First-principles data

- OH-terminated α-cristobalite SiO$_2$(101) with 4.9 single Si-OH groups per nm², band of the bend of OH bonded to Si (mixed with the Si-O stretch of OH bonded to Si; the higher in wavenumber of 2 such; one mode per cell) at the reacting site before the step O-HfCl3* + iPrOH → O-HfCl2(OiPr)* + HCl (earlier: HfCl4 binds at O-H and loses Cl as HCl), 1.6 nm² cell: DFT-PBEsol (remark: not checked against measurements; rough, from few k-points) infrared intensity (per cell, summed over both in-plane directions) 200 km/mol
- the reaction Al(CH3CH(CH2)CH3)3Cl* → Al(CH3CH(CH2)CH3)3* + Cl* on Al/Cu-terminated η2-CuAl(001) (axes b < c < a): r²SCAN+rVV10//rev-vdW-DF2 (remark: the same calculation in rev-vdW-DF2 missed its lab check) activation barrier from the adsorbed reactant 0.73 eV
- Sn-O bond breaking by H2O in the water-solvated Sn(OH)-OSnOH cluster model of SnO, 3 further explicit waters, in pure water, hydrolysis: ωB97M-V/C-PCM//B3LYP-D4 (remark: this method missed its lab check; includes the metal's uptake of water; the metal may hold too few waters; forms with a further bridge, which can be much lower, were left out) Gibbs energy of the reactant complex relative to the separated reactants (25 °C) -91.1 kJ/mol, Gibbs energy of the product complex relative to the separated reactants (25 °C) -76.2 kJ/mol
- w-AlN, carbon–boron complex (C$_\text{N}$–B$_\text{Al}$), charge 0, spin 1/2, about C1 symmetry, nucleus: N with 4 Al at 1.87 to 1.90 Å, 3.04 Å from the atom with the most spin: DFT-HSE06 isotropic ¹⁴N hyperfine coupling a 6.65 MHz, axial ¹⁴N hyperfine coupling b (A∥ = a + 2b) 2.79 MHz, quadrupole coupling eQVzz/h of ¹⁴N 0.36 MHz, field-gradient asymmetry η 0.30, net spin on the atom (in its Voronoi cell) 0.050 electrons, net s spin on the atom (in its PAW sphere) 0.003 electrons
- InGaZnO$_4$ in a low-density amorphous state at 5.53 g/cm³, O atom (bonded to 1 In and 3 Ga; 2.78 Å from the defect) at an O vacancy with one H 2.7 Å away (charge -1; as H on metal; the missing O was bonded to 1 Ga and 2 Zn; the metals nearest to the vacant site are Ga at 1.4 Å, Zn at 1.8 Å, Ga at 2.9 Å, Zn at 3.4 Å and Ga at 3.7 Å): LAK on r²SCAN geometries (remark: such values missed their lab check; a learned potential made the glass; metals trap two of the electrons, and in HSE06 such forms are almost never as stable as charge +1) quadrupole coupling C_Q of ¹⁷O 2.35 MHz
- clean Nb(110), reaction Ti(NMe2)4 → Ti(NMe2)3* + NMe2* (dissociative adsorption), 1.23 nm² cell: rev-vdW-DF2//r²SCAN+rVV10 (remark: not checked against measurements) reaction energy (from the separated reactants to the product, at the best site found) -2.91 eV
- substrate-free ultrathin film of anatase-type TiO$_2$ (parent space group I41/amd, (100) orientation, 8 cation layers), 2×1 cell, with 4 NH3 taken up on each face per 72 Å² cell: one-shot HSE06 on r²SCAN+rVV10 orbitals and geometries (remark: not checked against measurements; these methods wrongly put other TiO2 phases below rutile) energy relative to the bulk rutile (P42/mnm) phase and free NH3 at 0 K -49.6 meV per cation, energy of the crystal that it was cut from relative to the bulk rutile (P42/mnm) phase -90.5 meV per cation
- HfO$_2$/Si(001), O atom (bonded to 3 Hf at 2.03 to 2.27 Å; 4.6 Å from the defect's centre; 3.3 Å into the amorphous HfO2 from the interface) at an O vacancy with added H (charge +1; 1.7 Å into the amorphous HfO2 from the interface) in a stack: DFT-HSE06 (remark: one small model of the interface; atoms move off their sites; the passivant doesn't stay bonded at the defect) intrinsic-atomic-orbital (IAO) charge of O (ground state) -0.80 e